DFT results

Compound  Symmetry  Case  Functional  Remark  Result
cubic iron palladium boride (Fe5Pd5B2)  F-43m  -  DFT-PBE  -  enthalpy of formation -0.10 eV per atom
rhombohedral cadmium zinc sulfide (CdZn4S5)  R3m  -  DFT-PBE  -  volume per atom 21.0 Å³ per atom
tetragonal cesium yttrium tin oxide (CsYSn2O6)  P4/mmm  -  PET-OMat-S (machine-learned potential)  -  elastic tensor component C44 74.16 GPa; polycrystalline Poisson's ratio ν (Hill average) 0.253; longitudinal wave speed cL in a polycrystal 6.119 km/s; transverse acoustic velocity vT in polycrystalline form 3.518 km/s; θD from elastic constants 482.1 K
rhombohedral tin silicide (Sn2Si5)  R3m  -  DFT-PBEsol  -  electronic DOS in a window of about ±0.4 eV centered on the Fermi energy 0.151 states/eV per atom
rhombohedral LiAsO3  R3m  -  r2SCAN+D3(BJ)  -  hole effective mass (harmonic mean over directions) 1.920 m_0
CdPbS2  Pmmn  on the lattice of MgPbS2  AM05  -  calculated lowest direct band-gap energy E_dir 1.281 eV
L12 PdNi3  Pm-3m  -  PET-OMat-S (machine-learned potential)  -  volume per atom 12.0 Å³ per atom
Ga4As3  R-3m  -  DFT-r2SCAN  -  electronic DOS in a window of about ±0.2 eV centered on the Fermi energy 0.374 states/eV per atom
monoclinic lanthanum scandium aluminum oxide (LaSc5Al2O12)  Cm  -  SevenNet-0 (machine-learned potential)  without LO-TO splitting  top zone-centre optical mode 751 cm^-1
Al4C2Ge  R3m  -  DFT-PBE  -  enthalpy of formation 0.12 eV per atom
hexagonal gold gallium selenide (AuGaSe2)  P-6m2  -  DFT (LDA)  -  enthalpy of formation 0.17 eV per atom
monoclinic AlSbP2I2  P2/m  -  PET-MAD-S 1.6 (machine-learned potential)  doubtful: it relaxed to a cell whose proportions differ from the given one's by over 8%  shear modulus (VRH average) 14.61 GPa; Young's modulus (Voigt–Reuss–Hill average) 37.45 GPa